Computed values

Hf at the Σ5 (001) twist grain boundary in fcc Cu (one segregated atom for every 0.64 nm² of boundary) was studied in PBEsol (remark: the same calculation in r2SCAN missed its lab check; may depend strongly on the coverage), where its segregation energy at the most stable site, relative to a substitutional site in bulk Cu (negative = favorable segregation) equals -0.71 eV.